Calculations on As<sub>3</sub>Mn<sub>4</sub> [C2/m] with HSE (remark: not the ground state) yield a density of electronic states g(E) within roughly 0.4 eV on either side of the Fermi level of 0.404 states/eV per atom, a spin polarization P close to the Fermi level of -17.20 % and a highest spin magnetic moment among all atomic sites of 3.720 Bohr magnetons.
With GGA-PBEsol, we obtain for AuMgSb [F-43m] ((001) biaxial strain, ε = -2%) a theoretical bandgap of 0.0 eV.
Calculations on Ga<sub>5</sub>N<sub>6</sub>Sc [Pmm2] with PET-OMat-S (machine-learned potential) yield an E<sub>form</sub> of -0.7 eV/atom.
Calculations on ordered ZnS<sub>0.25</sub>Se<sub>0.75</sub> [Amm2] (uniaxial strain ε = -1% along [010]) with Stillinger-Weber (force field) yield a ΔE vs. the undeformed cell of 0.604 meV/atom and a uniaxial tensile stress (negative in compression) of -0.886 GPa.
Calculations on Cd<sub>3</sub>SSe<sub>3</sub>Zn [P3m1] (uniaxial strain ε = +0.75% along [1-100]) with MACE-MPA-0 (machine-learned potential) yield a ΔE vs. the undeformed cell of 0.173 meV/atom and a uniaxial tensile stress (negative in compression) of 0.272 GPa.
With HSE12s, we obtain for LaMgAl4 [F-43m] a V/N of 21 Å³/atom.
With r²SCAN, we obtain for Ga<sub>3</sub>In<sub>3</sub>PSb<sub>5</sub> [Pmm2] ((001) biaxial strain, ε = -2.4%) a d<sub>max</sub> from Sb to its first coordination shell of 3.858 angstrom and a strain perpendicular to the (001) plane of 6.449 %.
Calculations on rhombohedral graphite (carbon) [R-3m] (+2.4% strain along the [1-100] axis, no transverse cell relaxation) with LDA yield a theoretical bandgap of 0.0 eV. Experimentally, unstrained C (diamond, Fd-3m) has a band gap of 5.5 eV (bulk).
Calculations on Mn<sub>3</sub>NiS<sub>6</sub> [R-3] with PBEsol+DMFT yield a largest paramagnetic-state d-shell local moment at long times of 3.636 Bohr magnetons and an instantaneous d-shell moment (maximum over sites) of 3.810 Bohr magnetons.
Calculations on Pb4BiSbBr2 [P2/m] with PET-OMat-S (machine-learned potential) yield an E<sub>form</sub> of -0.4 eV/atom.
With evGW@r2SCAN, we obtain for AgBa<sub>2</sub>F<sub>2</sub>LiTe<sub>2</sub> [P-4m2] a strong optical absorption onset E<sub>onset</sub> at 10 μm⁻¹ of 4.325 eV, an optical reflectivity at a wavelength of 589 nm of 14.84 %, a refractive index at a wavelength of 589 nm of 2.253, an extinction coefficient at 589 nm of 0.000, a refractive index at a wavelength of 193 nm of 2.352 and an extinction coefficient at 193 nm of 1.962.
Calculations on TaW3Cu2 [Cmmm] (+3% uniaxial strain along [010]) with r2SCAN+SOC yield a density of electronic states g(E) within roughly 0.2 eV on either side of the Fermi level of 0.687 states/eV per atom.